{"compound": "SrGa5(11-20) surface", "space_group": "P6/mmm", "system": "6.8 Å thin film", "method": "PET-OMat-S (machine-learned potential)", "surface energy [J/m2]": 0.46}
{"compound": "BaAuSn3", "space_group": "I4mm", "system": "(100) surface, 10.0 Å film", "method": "LDA", "remark": "doubtful: it includes the strain energy of another functional's geometry", "surface energy [J/m2]": 0.69}
{"compound": "Sr2HfBiO6(010) surface", "space_group": "P21/c", "system": "6.0 Å thin film", "method": "WC", "remark": "doubtful: it includes the strain energy of another functional's geometry", "surface energy [J/m2]": 1.07}
{"compound": "Ti5NbIr6(010) surface", "space_group": "Immm", "system": "10.5 Å thin film", "method": "HISS", "remark": "doubtful: it includes the strain energy of another functional's geometry", "surface energy [J/m2]": 3.33}
{"compound": "Sn2Ge3S2Se3(010) surface", "space_group": "Cm", "system": "7.9 Å thin film", "method": "TM", "remark": "doubtful: it includes the strain energy of another functional's geometry", "surface energy [J/m2]": 0.25}
{"compound": "FePtNi2", "space_group": "I-4m2", "system": "(100) surface, 3.6 Å film", "method": "EAM (force field)", "surface energy [J/m2]": 2.39}
{"compound": "ScTiN(100) surface", "space_group": "Pnma", "system": "10.6 Å thin film", "method": "vdW-DF-cx", "remark": "doubtful: it includes the strain energy of another functional's geometry", "surface energy [J/m2]": 2.01}
{"compound": "Hf5C4N(010) surface", "space_group": "Immm", "system": "6.9 Å thin film", "method": "optB88-vdW", "remark": "doubtful: it includes the strain energy of another functional's geometry", "surface energy [J/m2]": 2.04}
{"compound": "V5Cr(100) surface", "space_group": "Cmmm", "system": "4.1 Å thin film", "method": "HSE", "remark": "doubtful: it includes the strain energy of another functional's geometry", "surface energy [J/m2]": 2.78}
{"compound": "VMo8", "space_group": "I4/mmm", "system": "(100) surface, 9.3 Å film", "method": "AM05", "remark": "doubtful: it includes the strain energy of another functional's geometry", "surface energy [J/m2]": 3.73}
{"compound": "Al8Si(101) surface", "space_group": "I4/mmm", "system": "3.6 Å thin film", "method": "HSE", "remark": "doubtful: it includes the strain energy of another functional's geometry", "surface energy [J/m2]": 1.11}
{"compound": "Ti2Rh(110) surface", "space_group": "I4/mmm", "system": "8.6 Å thin film", "method": "HSE", "remark": "doubtful: it includes the strain energy of another functional's geometry", "surface energy [J/m2]": 2.37}